We ran r²SCAN+U on pyrochlore Lu2V2O7 and found that its density is 7.71 g/cm^3 and its formation energy with respect to competing phases is 35 meV per atom.
When lithium silver antimonide (Li2AgSb) [F-43m, No. 216] is calculated with r²SCAN+rVV10, the density is 5.67 g/cm^3, the formation energy with respect to competing phases is 2 meV per atom and the cohesive energy is 2.79 eV/atom.
We ran r2SCAN on Sc6Co2Ge [Immm] and found that its density is 4.42 g/cm^3, its formation energy with respect to competing phases is 42 meV per atom, its cohesive energy is 4.53 eV/atom and its N(EF) is 0.47 per eV per atom.
In experiments on Cu2ZnSiS4 (Pmn21), the density is 3.94 g/cm³ (orthorhombic). When Cu2ZnSiS4 (CZSiS) [Pmn21, No. 31] is calculated with r²SCAN+rVV10, the density is 4.09 g/cm^3, the formation energy with respect to competing phases is -16 meV per atom and the cohesive energy is 4.06 eV/atom.
When sodium zinc germanide (Na2ZnGe) [Cmcm, No. 63] is calculated with r2SCAN, the density is 3.35 g/cm^3, the formation energy with respect to competing phases is -44 meV per atom, the cohesive energy is 2.08 eV/atom and the N(EF) is 0.06 per eV per atom.
We ran r2SCAN on LuBi(BO3)2 [R-3, No. 148] and found that its density is 6.88 g/cm^3, its formation energy with respect to competing phases is 11 meV per atom and its cohesive energy is 6.25 eV/atom.
In experiments on Sb2Se3 (Pnma), the cohesive energy is 2.82 eV per atom (heats of formation). In experiments on Sb2Se3 (orthorhombic, Pnma), the density is 5.81 g/cm³ (298 K). When rhombohedral diantimony triselenide is calculated with r²SCAN+rVV10, the density is 5.87 g/cm^3 and the cohesive energy is 3.01 eV/atom.
Experimentally, BaZrSi3O9 (P-6c2) has a density of 3.82 g/cm³ (bazirite, natural mineral). We ran r2SCAN on BaZrSi3O9 (barium zirconium trisilicate) [P-6c2, No. 188] and found that its density is 3.78 g/cm^3, its formation energy with respect to competing phases is -10 meV per atom and its cohesive energy is 6.67 eV/atom.
We ran r2SCAN on scandium nickel silicide (Sc3NiSi3) [C2/m, No. 12] and found that its density is 3.96 g/cm^3, its formation energy with respect to competing phases is -1 meV per atom, its cohesive energy is 5.27 eV/atom and its N(EF) is 0.47 per eV per atom.
We ran r2SCAN on ScAl(BO3)2 [R-3, No. 148] and found that its density is 3.53 g/cm^3, its formation energy with respect to competing phases is 2 meV per atom and its cohesive energy is 6.82 eV/atom.
When intermetallic Ti3Mn [Fm-3m, No. 225] is calculated with r2SCAN, the density is 4.99 g/cm^3, the formation energy with respect to competing phases is -2 meV per atom, the cohesive energy is 4.38 eV/atom and the N(EF) is 0.93 per eV per atom.
We ran r2SCAN on orthorhombic MgB12C2 and found that its density is 2.72 g/cm^3, its formation energy with respect to competing phases is -37 meV per atom and its cohesive energy is 6.28 eV/atom.